Calculated properties

the gas-phase dissociative electron attachment e⁻ + WO2(OiPr)2 → WO2(OiPr) + OiPr⁻ was studied in PBE0-D3(BJ)//ωB97X-D3(BJ) (remark: not checked against measurements), where its thermochemical threshold at 0 K equals 3.04 eV. Within r2SCAN-D4//ωB97X-D3(BJ), the GaCl₂ + rearranged NSi₂H₆⁺ + 2e⁻ channel in the electron ionization of gas-phase GaCl₂(NSi₂H₆) (remark: not checked against measurements) is found to have a thermochemical threshold at 0 K of 9.66 eV. electron-impact ion-pair formation from gas-phase In(SH)₃ yielding In(SH)₂⁺ and SH⁻ was studied in ωB97M-V//ωB97X-D3(BJ) (remark: not checked against measurements), where its thermochemical threshold at 0 K equals 7.96 eV. dissociative electron attachment to gas-phase WFCl₃ yielding F⁻ and WCl₃ was studied in CCSD(T)//ωB97X-D3(BJ) (remark: not checked against measurements), where its thermochemical threshold at 0 K equals 1.66 eV. dissociative electron attachment to gas-phase ZrCl₃(NSi₂H₆) yielding Cl⁻ and ZrCl₂(NSi₂H₆) was studied in B2GP-PLYP-D3(BJ)//ωB97X-D3(BJ) (remark: not checked against measurements), where its thermochemical threshold at 0 K equals 1.55 eV. electron-impact ion-pair formation from gas-phase TiCl(OH)₃ yielding TiCl(OH)₂⁺ and OH⁻ was studied in B2GP-PLYP-D3(BJ)//ωB97X-D3(BJ) (remark: not checked against measurements), where its thermochemical threshold at 0 K equals 10.60 eV. the dissociative ionization channel e⁻ + GeH₂(CF₃)(g) → GeH₂⁺(g, loosely bound fragments) + CF₃(g) + 2 e⁻ was studied in CCSD(T)//ωB97X-D3(BJ) (remark: not checked against measurements), where its thermochemical threshold at 0 K equals 10.98 eV. electron-attachment-induced NH₂ loss from gas-phase TiCl(NH₂)₃ giving TiCl(NH₂)₂⁻ was studied in PBE0-D3(BJ)//ωB97X-D3(BJ) (remark: not checked against measurements; a ground state's spin is unsure), where its thermochemical threshold at 0 K equals 2.93 eV. the gas-phase dissociative ionization e⁻ + ZrCl4(OMe2) → ZrCl4⁺ + Me2O + 2 e⁻ was studied in PBE0-D3(BJ)//ωB97X-D3(BJ) (remark: not checked against measurements), where its thermochemical threshold at 0 K equals 11.79 eV. the gas-phase dissociative ionization e⁻ + MgH(NHMe) → MgH + NHMe⁺ (rearranged) + 2 e⁻ was studied in r2SCAN-D4//ωB97X-D3(BJ) (remark: not checked against measurements), where its thermochemical threshold at 0 K equals 9.11 eV. Within PBE0-D3(BJ)//ωB97X-D3(BJ), the gas-phase dissociative electron attachment e⁻ + S(OH)(OiPr) → S(OiPr)⁻ + OH (remark: not checked against measurements) is found to have a thermochemical threshold at 0 K of 1.48 eV. the gas-phase dissociative electron attachment e⁻ + SeH(SMe) → SeH + SMe⁻ was studied in ωB97M-V//ωB97X-D3(BJ) (remark: not checked against measurements), where its thermochemical threshold at 0 K equals 0.50 eV. the gas-phase ion-pair formation e⁻ + ReO(OMe) → ReO⁻ + OCH3⁺ (rearranged) + e⁻ was studied in B2GP-PLYP-D3(BJ)//ωB97X-D3(BJ) (remark: not checked against measurements), where its thermochemical threshold at 0 K equals 10.47 eV. the gas-phase dipolar dissociation e⁻ + TaH → Ta⁺ + H⁻ + e⁻ was studied in B2GP-PLYP-D3(BJ)//ωB97X-D3(BJ) (remark: not checked against measurements; includes a large, rough spin-orbit shift; a ground state's spin is unsure; an atom's spin-orbit lowering may be too small), where its thermochemical threshold at 0 K equals 9.38 eV. the gas-phase dissociative electron attachment e⁻ + YCl2(OiPr) → YCl2 + OiPr⁻ was studied in B2GP-PLYP-D3(BJ)//ωB97X-D3(BJ) (remark: not checked against measurements), where its thermochemical threshold at 0 K equals 3.37 eV. the ionizing collision of an electron with a free InClI molecule producing InI + Cl⁺ + 2e was studied in B2GP-PLYP-D3(BJ)//ωB97X-D3(BJ) (remark: not checked against measurements), where its thermochemical threshold at 0 K equals 14.81 eV. the gas-phase dissociative electron attachment e⁻ + C6HF5 → C6HF4⁻ (SMILES Fc1[c]cc(F)c(F)c1F) + F (parent molecule: pentafluorobenzene) was studied in ωB97M-V//ωB97X-D3(BJ) (remark: not checked against measurements), where its thermochemical threshold at 0 K equals 2.85 eV. the gas-phase ion-pair dissociation e⁻ + CoOF → CoF⁺ + O⁻ + e⁻ was studied in ωB97M-V//ωB97X-D3(BJ) (remark: not checked against measurements; unsure, as CCSD(T) disagrees), where its thermochemical threshold at 0 K equals 11.35 eV. dissociative electron attachment to gas-phase SbH₂(NCO) yielding H⁻ and SbH(NCO) was studied in r2SCAN-D4//ωB97X-D3(BJ) (remark: not checked against measurements), where its thermochemical threshold at 0 K equals 1.94 eV. the gas-phase dissociative ionization e⁻ + YH(vinyl)2 → Y(vinyl)2⁺ + H + 2 e⁻ was studied in PBE0-D3(BJ)//ωB97X-D3(BJ) (remark: not checked against measurements), where its thermochemical threshold at 0 K equals 8.25 eV. the gas-phase dissociative ionization e⁻ + TiCl2(NEtMe) → TiCl(NEtMe) + Cl⁺ + 2 e⁻ was studied in PBE0-D3(BJ)//ωB97X-D3(BJ) (remark: not checked against measurements), where its thermochemical threshold at 0 K equals 17.79 eV. Within r2SCAN-D4//ωB97X-D3(BJ), the gas-phase dissociative ionization e⁻ + InMe3(thf) → InMe3⁺ + THF + 2 e⁻ (thf: tetrahydrofuran) (remark: not checked against measurements) is found to have a thermochemical threshold at 0 K of 8.36 eV. the gas-phase dissociative ionization e⁻ + Rh(hfac)(C2H4) → Rh(C2H4) + hfac⁺ (rearranged) + 2 e⁻ (hfac: hexafluoroacetylacetonato) was studied in PBE0-D3(BJ)//ωB97X-D3(BJ) (remark: not checked against measurements), where its thermochemical threshold at 0 K equals 13.75 eV. the gas-phase ion-pair formation e⁻ + AsH2(SH) → AsH(SH)⁺ + H⁻ + e⁻ was studied in CCSD(T)//ωB97X-D3(BJ) (remark: not checked against measurements), where its thermochemical threshold at 0 K equals 10.18 eV.